Simulation summary

## hexagonal InTe (P6$_{3}$/mmc), ε$_{biax}$ = -3.6% in the (0001) plane, all other strains zero
PBE+D3(BJ) results
mean distance to the closest neighbouring atom: 2.790 angstrom
shortest Te nearest-neighbour distance: 2.821 angstrom
distance from tellurium to the furthest atom in its first coordination sphere: 2.821 angstrom

## orthorhombic ordered Sc$_{0.5}$In$_{0.5}$N (Pmn2$_{1}$), uniaxial ε_[001] = +2.4%, ε$_{⊥}$ = 0
DFT (r2SCAN) results
mean distance to the closest neighbouring atom: 2.129 angstrom
shortest N nearest-neighbour distance: 2.110 angstrom
distance from nitrogen to the furthest atom in its first coordination sphere: 2.196 angstrom

## hexagonal CoSnTi (P6$_{3}$/mmc), ε$_{biax}$ = +1.5% in the (10$\bar{1}$0) plane, all other strains zero
DFT-PBE results
mean distance to the closest neighbouring atom: 2.654 angstrom
shortest Co nearest-neighbour distance: 2.577 angstrom
distance from cobalt to the furthest atom in its first coordination sphere: 2.959 angstrom

## orthorhombic AsGaPTl (Pmm2), ε$_{biax}$ = +1.5% in the (001) plane, all other strains zero
DFT-PBEsol results
mean distance to the closest neighbouring atom: 2.492 angstrom
shortest Tl nearest-neighbour distance: 2.612 angstrom
distance from thallium to the furthest atom in its first coordination sphere: 2.674 angstrom

## hexagonal NiSiV (P$\bar{6}$2m), constrained to the VRuSi lattice
DFT-PBE results
mean distance to the closest neighbouring atom: 2.466 angstrom
average nearest-neighbor distance at the 4-coordinate Ni site: 2.398 angstrom

## orthorhombic Ge$_{2}$HfO$_{8}$Zr (C222), constrained to the HfZrMo$_{2}$O$_{8}$ lattice
DFT-PBEsol results
mean distance to the closest neighbouring atom: 1.979 angstrom
average nearest-neighbor distance at the 6-coordinate Ge site: 1.981 angstrom

## tetragonal O$_{6}$Pb$_{2}$TiZr (P4/mmm), constrained to the Ba$_{2}$ZrTiO$_{6}$ lattice
DFT-PBEsol results
mean distance to the closest neighbouring atom: 2.172 angstrom
average nearest-neighbor distance at the 12-coordinate Pb site: 2.883 angstrom

## rhombohedral AgLiNb$_{2}$O$_{6}$ (R32), uniaxial ε_[0001] = +2%, ε$_{⊥}$ = 0
DFT-PBEsol results
mean distance to the closest neighbouring atom: 2.033 angstrom
shortest Nb nearest-neighbour distance: 1.990 angstrom
distance from niobium to the furthest atom in its first coordination sphere: 2.004 angstrom

## GeSb$_{2}$Se$_{4}$, atomically thin sheet, -1% in-plane uniaxial strain perpendicular to the shortest lattice vector
rev-vdW-DF2 results
mean distance to the closest neighbouring atom: 2.774 angstrom
thickness between the outermost atoms: 10.56 angstrom
shortest Sb nearest-neighbour distance: 2.786 angstrom
distance from antimony to the furthest atom in its first coordination sphere: 2.998 angstrom
resulting in-plane strain in the transverse direction: 0.306 %

## tetragonal N$_{11}$Si$_{6}$Y$_{3}$ (P4bm), uniaxial ε_[001] = +2%, ε$_{⊥}$ = 0
DFT-PBE results
mean distance to the closest neighbouring atom: 1.828 angstrom
shortest N nearest-neighbour distance: 1.691 angstrom
distance from nitrogen to the furthest atom in its first coordination sphere: 1.784 angstrom

## trigonal ordered Hg$_{0.5}$Zn$_{0.5}$Se (P3m1), constrained to the HgZnS$_{2}$ lattice
DFT-PBEsol results
mean distance to the closest neighbouring atom: 2.383 angstrom
average nearest-neighbor distance at the 4-coordinate Se site: 2.442 angstrom

## GaTe (R3m), on the lattice of GaSe
PBE+D3(BJ) results
mean distance to the closest neighbouring atom: 2.467 angstrom
average nearest-neighbor distance at the 3-coordinate Te site: 2.577 angstrom

## Zn5Sn (R32), on the lattice of Au5Sn
DFT-PBE results
mean distance to the closest neighbouring atom: 2.801 angstrom
average nearest-neighbor distance at the 12-coordinate Zn site: 3.000 angstrom

## monoclinic ordered In$_{0.5}$Al$_{0.5}$Sb (Cm), ε$_{biax}$ = +1% in the (100) plane, all other strains zero
DFT-PBE results
mean distance to the closest neighbouring atom: 2.868 angstrom
shortest In nearest-neighbour distance: 2.984 angstrom
distance from indium to the furthest atom in its first coordination sphere: 3.860 angstrom

## tetragonal Al$_{5}$Ti$_{3}$ (P4/mmm), constrained to the Mo$_{3}$Al$_{5}$ lattice
DFT-PBE results
mean distance to the closest neighbouring atom: 2.706 angstrom
average nearest-neighbor distance at the 12-coordinate Ti site: 2.791 angstrom

## InAsSTe2, sheet, on the lattice of InSbSTe2
DFT-PBE results
mean distance to the closest neighbouring atom: 2.807 angstrom
thickness between the outermost atoms: 6.427 angstrom
average nearest-neighbor distance at the 3-coordinate As site: 2.643 angstrom